| Formula | Space group | Method | Result |
|---|---|---|---|
| Al5InSb6 | C222 | r2SCAN | density 4.462 g/cm³; mean distance to the nearest neighbour 2.690 Å; lattice constant a 6.242 Å; lattice constant b 18.73 Å; lattice constant c 6.242 Å; mean distance from the Sb site to its 4 nearest neighbours 2.704 Å |
| RuCu2Ag | P3m1 | PBEsol | bulk modulus 185 GPa |
| InNaSTe | Cc | r2SCAN | density 3.879 g/cm³; mean distance to the nearest neighbour 2.628 Å; lattice constant a 9.670 Å; lattice constant b 9.778 Å; lattice constant c 7.004 Å; β of the conventional cell 129.7 ° |
| Cr3SnGe2 | P6/mmm | PBEsol+DMFT | theoretical band gap 0.0 eV |